compound	symmetry	system	method	remark	result
Cd2BN2Cl	C2/c, monoclinic	-	HSE06	-	formation energy -0.46 eV/atom
Li6YLuAs4	C2/m	+1% biaxial strain in the (100) plane	PBEsol	without LO-TO splitting	highest zone-center phonon frequency 457 cm-1
Ba2CaCdC4O12	Pm, monoclinic	-	r²SCAN	-	lowest optical phonon at the zone centre (negative if imaginary) 57.25 cm⁻¹; mean electronic relative permittivity 2.835; long-wavelength refractive index (mean over directions) 1.684
In4Al2PAs5	P3m1, trigonal	-	PBEsol	-	volume 25.8 Å³/atom